Calculated properties

At the r2SCAN meta-GGA level, PbGe2O6 in P-31m shows a ρ<sub>calc</sub> of 7.67 g/cm^3, a formation energy with respect to competing phases of 5 meV atom⁻¹ and an E<sub>coh</sub> of 4.61 eV per atom.

According to r²SCAN+U, sodium hexafluorochromate(III) in R3 has a ρ<sub>calc</sub> of 3.09 g/cm^3 and a formation energy with respect to competing phases of 12 meV atom⁻¹.

According to r2SCAN meta-GGA, Sr<sub>2</sub>TlBi<sub>5</sub> in I4/mmm has a ρ<sub>calc</sub> of 8.61 g/cm^3, a formation energy with respect to competing phases of 161 meV atom⁻¹, an E<sub>coh</sub> of 2.51 eV per atom and a total density of states (TDOS) at E<sub>F</sub> of 0.47 per eV per atom.

At the r2SCAN meta-GGA level, FeNiB<sub>2</sub> in I4<sub>1</sub>md shows a ρ<sub>calc</sub> of 7.05 g/cm^3, a formation energy with respect to competing phases of 9 meV atom⁻¹, an E<sub>coh</sub> of 5.68 eV per atom and a total density of states (TDOS) at E<sub>F</sub> of 0.40 per eV per atom.

According to r2SCAN meta-GGA, TaOsBe in P-62m has a ρ<sub>calc</sub> of 16.15 g/cm^3, an E<sub>coh</sub> of 7.20 eV per atom and a total density of states (TDOS) at E<sub>F</sub> of 0.167 per eV per atom.

At the r²SCAN+rVV10 level, Cs<sub>2</sub>RbScCl<sub>6</sub> in P2<sub>1</sub>/c shows a ρ<sub>calc</sub> of 3.04 g/cm^3 and an E<sub>coh</sub> of 3.91 eV per atom.

According to DFT (PBE), BaRh<sub>2</sub>Ge<sub>2</sub> in I4/mmm has a ρ<sub>calc</sub> of 7.51 g/cm^3, a formation energy with respect to competing phases of -160 meV atom⁻¹, an E<sub>coh</sub> of 4.91 eV per atom and a total density of states (TDOS) at E<sub>F</sub> of 0.25 per eV per atom.

At the r2SCAN meta-GGA level, YNi<sub>3</sub>Al<sub>2</sub> in P6/mmm shows a ρ<sub>calc</sub> of 5.99 g/cm^3, a formation energy with respect to competing phases of -12 meV atom⁻¹, an E<sub>coh</sub> of 4.82 eV per atom and a total density of states (TDOS) at E<sub>F</sub> of 0.49 per eV per atom.

According to r²SCAN+U, Sr<sub>3</sub>YCrTc<sub>3</sub>O<sub>12</sub> in P1 has a ρ<sub>calc</sub> of 6.14 g/cm^3 and a formation energy with respect to competing phases of 36 meV atom⁻¹.

According to r2SCAN meta-GGA, SrCa<sub>2</sub>(O<sub>2</sub>)<sub>3</sub> in P6<sub>3</sub>/mmc has a ρ<sub>calc</sub> of 3.24 g/cm^3, a formation energy with respect to competing phases of 154 meV atom⁻¹ and an E<sub>coh</sub> of 4.54 eV per atom.

At the r2SCAN meta-GGA level, Rb2OsO4 in P63/mcm shows a ρ<sub>calc</sub> of 5.65 g/cm^3, a formation energy with respect to competing phases of -46 meV atom⁻¹ and an E<sub>coh</sub> of 4.55 eV per atom.

At the r2SCAN meta-GGA level, Li7Y3Ag2P6 in P31m shows a ρ<sub>calc</sub> of 3.99 g/cm^3, a formation energy with respect to competing phases of 17 meV atom⁻¹ and an E<sub>coh</sub> of 3.78 eV per atom.